First-principles data

r2SCAN gives a (010)-oriented monoclinic BaRh<sub>2</sub>Si<sub>2</sub> surface [P2<sub>1</sub>/c, no. 14] (13.3 Å film) a surface formation energy of 1.3 J m-2.
r2SCAN gives a (100)-oriented marcasite FeS<sub>2</sub> surface (11.0 Å film) a surface formation energy of 2.1 J m-2.